DFT results

In4GaScN6 (Pmm2) by MACE-MPA-0 (machine-learned potential) => G_VRH 49.52 GPa, Young's modulus E in the Hill approximation 130.6 GPa, highest zone-center phonon frequency of the computed cell 607.0 cm⁻¹, ΔE_mix vs. Pmm2 Ga₅ScN₆ and Pmm2 In₅ScN₆ 9.439 meV per atom, Poisson's ratio νH in the Hill approximation 0.319, polycrystalline longitudinal elastic wave velocity vl 5.560 km s⁻¹